{"formula": "ordered Mn2RuAl0.5Ga2.5", "sg": "I4mm, #107", "xc": "optB88-vdW", "remark": "not the ground state; doubtful: it includes the strain energy of another functional's geometry", "formation energy referenced to the P4/mmm phases of Mn2RuAl3 and Mn2RuGa3 [meV per atom]": -2.486}